Computed values

PBEsol predicts that ordered Ta0.75Nb0.25P (Imm2) has a lowest Γ-point phonon frequency excluding acoustic modes (imaginary reported as negative) of 141.3 cm^-1. r2SCAN+SOC predicts that a tantalum substitutional on niobium in cubic niobium stannide (on 1 of 24 sublattice sites) (remark: doubtful: the cells may differ in a second way, such as a distortion that only some of them made, so their differences needn't come from the stated change) has a DOS within ~0.4 eV of E_F of 1.070 states/eV per atom. PBEsol predicts that a thin (001)-oriented layer of Ca2PtAs2 (slab thickness of about 10 Å, surface indexed in the ordered cell) has a DOS within ~0.2 eV of E_F of 0.581 states/eV per atom. r²SCAN gives Ag2CdSnS2Se2 (P1) (remark: doubtful: the gap is so narrow that the bands may be inverted) a directional harmonic mean hole mass ⟨1/m_h*⟩⁻¹ of 0.180 m0. r²SCAN predicts that a neutral strontium vacancy in NaSrRu2O6 (Pmc2_1) (40 atoms/cell) has a maximum local spin moment of 1.453 Bohr magnetons. PBEsol predicts that MoWPd2Pt2 (Pmm2) has a computed band gap of 0.0 eV. rev-vdW-DF2 gives chromium diselenide (P-3m1) an atomic volume of 20 Å³ per atom. PBEsol predicts that the (100) surface of Y2RuF2 (I4/mmm) (7.0 Å film) has an average distance from each atom to its closest neighbor of 2.367 Å, a slab thickness between the outermost nuclei of 7.173 Å and a shortest interatomic distance of 2.192 Å.